{"formula": "orthorhombic ordered Mg0.5Zn0.5S0.25Se0.75", "sg": "Fmm2, no. 42", "case": "periodic 3/3 multilayer", "xc": "r²SCAN", "hole effective mass (harmonic mean over directions) [m_0]": 0.633}
{"formula": "tetragonal Ir3Co", "sg": "I4/mmm, no. 139", "xc": "r²SCAN", "net magnetization [μ_B/atom]": 0.61}
{"formula": "tetragonal CaCoSi", "sg": "P4/nmm, no. 129", "xc": "PBEsol+DMFT", "maximum dynamically screened moment of a d shell in the paramagnetic state [μB]": 0.070, "highest instantaneous on-site magnetic moment of the d electrons [μB]": 1.351, "quasiparticle mass enhancement 1/Z": 1.129}
{"formula": "La2S3", "sg": "P21/m", "xc": "QSGW", "strong-absorption onset (α = 10 μm⁻¹) [eV]": 3.737, "R(589 nm) [%]": 20.97, "real part of the complex refractive index at 589 nm": 2.690, "extinction coefficient at 589 nm": 0.000, "real part of the complex refractive index at 193 nm": 2.675, "extinction coefficient at 193 nm": 1.664, "observed": "La2S3 (phase not stated): refractive index = 2.85 (at 589 nm, only one index listed)"}